DFT results

r²SCAN gives a complex of Zn substituting for Ga and a vacancy on the As sublattice (ZnGa–VAs) in zinc-blende gallium arsenide (net charge 0 e) (remark: the vacancy's electrons may be shared out unevenly) a mean QTAIM charge q(Ga) of 3 atoms 4.9 Å from the centre of the defect of 0.66 e and a mean QTAIM charge q(As) of 2 atoms 5.2 Å from the centre of the defect of -0.67 e.

LAK on r2SCAN geometries gives a Ga atom (bonded to 4 O; 3.77 Å from the defect) at interstitial H (charge -1; as H on metal; nearest metals Ga at 1.5 Å, Ga at 2.5 Å, Ga at 3.0 Å, Ga at 3.1 Å and Ga at 3.3 Å) in amorphous In-Ga oxide (In:Ga = 1:2) (remark: such values missed their lab check; a learned potential made the glass; usually not the lowest form at this charge) a ⁷¹Ga C_Q of -27.8 MHz.

r²SCAN predicts that a Zn atom (neighbours O at 1.89, 2.00 and 2.02 Å; H at 1.65 Å; nearest metal Zn at 2.90 Å; 1.65 Å from the defect) at an O vacancy holding one H (charge +1; as H on metal; the missing O was bonded to 1 In, 1 Ga and 2 Zn; nearest metals Zn at 1.9 Å, Zn at 2.0 Å, Ga at 2.4 Å, In at 2.4 Å and Zn at 2.9 Å) in amorphous In-Ga-Zn-O (In:Ga:Zn = 1:3:6) (remark: not checked against measurements; a learned potential made the glass; without the cell's charged background, about 0.2 eV higher per unit of positive charge; with the core hole its sign may differ) has a Zn 1s binding energy shift in the initial-state approximation, relative to the Zn mean in the pristine film of 0.84 eV and a change in the atom's initial-state Zn 1s binding energy on introducing the defect of 0.89 eV.

RPBE on r2SCAN geometries gives one impact of a neutral 25 eV H atom on Si(100)-(2×1), with one F on each dimer atom (incident along the normal, aimed at a point 0.1 Å from the highest Si atom, on a line that passes 0.59 Å from F 1.5 Å above the top and 0.10 Å from Si at the top, slab at 0 K, at the moment of the greatest force on the projectile) (remark: not checked against measurements; the pseudopotentials make the closest collision's repulsion too low; one trajectory, not a mean) a potential energy relative to the slab at rest and the projectile at infinity of 18.84 eV.